Q: What does r2SCAN+rVV10 give for MnTl$_{2}$SiS$_{4}$ (space group I-42m, tetragonal)?
A: The E$_{f}$ is -0.84 eV per atom.

Task: estimate the DFT-PBEsol result for AlAuGeSe$_{4}$ (space group I-4, tetragonal).
Answer: θ$_{D}$ from elastic constants 213.2 K

Q: What does DFT-r2SCAN give for tetragonal InTlIr4U4 (space group P4/m)?
A: The mean density of states in a window of roughly ±0.2 eV centred on E$_{F}$ is 1.228 states/eV per atom, the spin polarization ratio near the Fermi energy is 47.02 % and the maximum spin magnetic moment on a single atom is 1.821 Bohr magnetons.

Task: estimate the MACE-MPA-0 (machine-learned potential) result for AlGaZnS$_{4}$ (space group I-4, tetragonal) (under biaxial strain of -2.4% in the (001) plane).
Answer: E$_{strained}$ − E$_{unstrained}$ 5.117 meV per atom and ⟨σ$_{∥}$⟩ (tension positive) -1.639 GPa

Task: estimate the DFT-HSE06 result for Bi$_{3}$Pd$_{8}$Sr$_{4}$Sb (space group Fmm2, orthorhombic).
Answer: calculated band gap E$_{g}$ 0.00 eV

Q: What does rev-vdW-DF2 give for VHf4S4Se6 (space group P3m1)?
A: The cell volume per atom is 22.6 Å³/atom.

Task: estimate the DFT-r2SCAN result for GaInAg$_{2}$Pt$_{4}$ (space group P4/mmm, tetragonal) (under biaxial strain of +1% in the (001) plane).
Answer: out-of-plane strain normal to (001) -1.355 %

Task: estimate the DFT-HSE06 result for Bi2Te3O10 (space group C2/c).
Answer: calculated band gap E$_{g}$ 3.99 eV

Task: estimate the PET-OMAD-S (machine-learned potential) result for RuMo$_{2}$Nb$_{3}$ (space group Cmmm, orthorhombic) (under biaxial strain of -1.5% in the (001) plane).
Answer: E$_{strained}$ − E$_{unstrained}$ 9.471 meV per atom and ⟨σ$_{∥}$⟩ (tension positive) -6.448 GPa

Q: What does DD-PBE0 give for Pb$_{4}$CdSe$_{5}$ (space group I4/mmm, tetragonal) (under biaxial strain of +1% in the (110) plane)?
A: The calculated band gap E$_{g}$ is 0.64 eV.

Q: What does DFT (LDA) give for Bi$_{5}$Ga (space group C2/c, monoclinic) (under an applied pressure of 6 GPa)?
A: The mean density of states in a window of roughly ±0.4 eV centred on E$_{F}$ is 0.516 states/eV per atom.

Q: What does SCAN give for SnBa$_{3}$O$_{4}$ (space group Amm2, orthorhombic)?
A: The cell volume per atom is 20.1 Å³/atom.

Task: estimate the DFT-r2SCAN result for calcium scandate (CaSc$_{2}$O$_{4}$) (space group Pnma, orthorhombic) (ε = +4.5% along [010], all other strain components zero).
Answer: electron effective mass 1.06 m0

Q: What does DFT-HSE06 give for Ni$_{4}$RhTa (space group F-43m, cubic) (under biaxial strain of -1% in the (111) plane)?
A: The cell volume per atom is 11.7 Å³/atom.

Q: What does DFT-r2SCAN give for V3Hf4Ga (space group Pmmm)?
A: The net magnetic moment μ is 0.99 μB per atom.

Q: What does DFT-PBEsol give for YSc2Ga2N5 (space group I4/mmm) (on the lattice of YSc2In2N5)?
A: The calculated band gap E$_{g}$ is 0.00 eV.

Task: estimate the DFT (LDA) result for Ag$_{3}$ZnCd$_{6}$Sr (space group Amm2, orthorhombic) (under an applied pressure of 6 GPa).
Answer: mean density of states in a window of roughly ±0.4 eV centred on E$_{F}$ 0.386 states/eV per atom

Task: estimate the r2SCAN+D3(BJ) result for Zr$_{2}$HfS$_{3}$Te$_{3}$ (space group Cm, monoclinic) (under an applied pressure of 6 GPa).
Answer: longest Hf–neighbour distance in the first coordination sphere 2.481 Å and relative volume change -12.79 %

Task: estimate the DFT-PBEsol result for NdAuIn3 (space group I4mm) (on the lattice of NdCuIn3).
Answer: mean density of states in a window of roughly ±0.2 eV centred on E$_{F}$ 1.519 states/eV per atom, spin polarization ratio near the Fermi energy 77.39 % and maximum spin magnetic moment on a single atom 3.172 Bohr magnetons

Task: estimate the DFT-PBEsol result for Al$_{3}$CoMn$_{2}$ (space group P4/mmm, tetragonal).
Answer: lowest optical phonon frequency at Γ (imaginary shown as negative) 158.1 1/cm

Task: estimate the DFT-r2SCAN result for Au$_{3}$Co$_{3}$Fe (space group Cm, monoclinic) (remark: doubtful: it includes the strain energy of another functional's geometry).
Answer: E$_{f}$ 0.13 eV per atom

Q: What does DFT-PBEsol give for BiCaBaBr (space group R-3m, rhombohedral) (uniaxial strain ∥ [1-100]: -3%)?
A: The cell volume per atom is 37.9 Å³/atom.

Q: What does PBEsol+DMFT give for RhFe$_{4}$Cr (space group F-43m, cubic) ((001) biaxial strain, ε$_{∥}$ = +2.25%, ε$_{⊥}$ = 0)?
A: The calculated band gap E$_{g}$ is 0.00 eV.

Q: What does MACE-MPA-0 (machine-learned potential) give for PdCoGeSi$_{3}$ (space group R3m, rhombohedral)?
A: The c$_{44}$ is 46.46 GPa, the VRH Poisson's ratio is 0.370, the polycrystalline longitudinal elastic wave velocity v$_{l}$ is 5.724 km/s, the transverse acoustic velocity v$_{T}$ in polycrystalline form is 2.603 km/s and the θ$_{D}$ from elastic constants is 353.9 K.

Q: What does RPA@r2SCAN give for γ-InSe (space group R3m)?
A: The structural energy difference relative to the P63/mmc form is -2.64 meV per atom.

Task: estimate the DFT-r2SCAN result for Pt$_{7}$Mn$_{3}$ (space group C2/m, monoclinic).
Answer: cell volume per atom 15.0 Å³/atom

Q: What does r2SCAN+rVV10 give for AlCo$_{3}$WMo$_{2}$Ge$_{2}$ (space group Pm, monoclinic) (remark: doubtful: it includes the strain energy of another functional's geometry)?
A: The E$_{f}$ is 0.04 eV per atom.

Task: estimate the DFT-r2SCAN result for W2S3 (space group P21/m) (+1% biaxial strain in the (001) plane, other dimensions held).
Answer: mean density of states in a window of roughly ±0.2 eV centred on E$_{F}$ 0.289 states/eV per atom, E$_{strained}$ − E$_{unstrained}$ 2.638 meV per atom and ⟨σ$_{∥}$⟩ (tension positive) 2.685 GPa

Task: estimate the PET-OMat-S (machine-learned potential) result for TiVHf$_{2}$O$_{8}$ (space group C222, orthorhombic).
Answer: cell volume per atom 12.9 Å³/atom

Q: What does DFT-r2SCAN give for Nb$_{5}$B$_{6}$ (space group Cmmm, orthorhombic) (under biaxial strain of -1% in the (001) plane)?
A: The longest Nb–neighbour distance in the first coordination sphere is 2.552 Å and the out-of-plane strain normal to (001) is 0.670 %.

Q: What does DFT-HSE06 give for MnBBiO (space group Pmc2$_{1}$, orthorhombic)?
A: The maximum spin magnetic moment on a single atom is 4.169 Bohr magnetons.

Task: estimate the DFT-HSE06 result for Cu$_{4}$P$_{2}$O$_{9}$ (space group Pnma, orthorhombic).
Answer: net magnetic moment μ 0.13 μB per atom